- Ta$_{2}$Zr$_{2}$SiGe (Imma): r²SCAN (remark: without LO-TO splitting) highest optical phonon frequency at Γ 346 cm-1
- strontium monoselenide (P6$_{3}$/mmc), with the lattice vectors of SrTe: RS-DDH calculated energy band gap 3.18 eV; vs expt.: unstrained SrSe (NaCl type, Fm-3m): optical gap 3.73 eV (300 K, absorption edge)
- AlMoNbTi (P4mm): TM formation energy -0.29 eV/atom
- BeZnSi$_{2}$As$_{4}$ (I-4): r2SCAN+rVV10 (remark: doubtful) electron effective mass 0.31 m0
- Ga$_{2}$IrSc (Cmcm), at 6 GPa: r²SCAN (remark: without LO-TO splitting) highest optical phonon frequency at Γ 251 cm-1
- Hg$_{2}$MgSe$_{3}$ (P6$_{3}$mc): rSCAN volume per atom 28.5 Å^3/atom
- WTaCu2 (P-6m2): HSE volume per atom 14.8 Å^3/atom
- CaZnGa2Al (I-4m2), +3% biaxial strain in the (001) plane: r²SCAN lowest optical phonon frequency at Γ (imaginary shown as negative) 73.49 cm-1
- Mo$_{3}$W$_{4}$Nb$_{2}$ (P-3m1): PET-OMAD-S (machine-learned potential) formation energy -0.04 eV/atom
- stannic sulfide (Ibam): DFT-LDA calculated min. direct gap 1.800 eV; vs expt.: SnS2 (CdI2 type (C6), P-3m1): smallest direct gap 2.88 eV (direct transition, optical absorption)
- AuAsS$_{2}$ (Pm): SevenNet-l3i5+D3(BJ) (machine-learned potential) (remark: doubtful: it relaxed to a cell whose proportions differ from the given one's by over 8%; without LO-TO splitting) highest optical phonon frequency at Γ 406 cm-1
- Sc$_{5}$LaO$_{9}$ (Cm): r2SCAN+SOC calculated min. direct gap 3.848 eV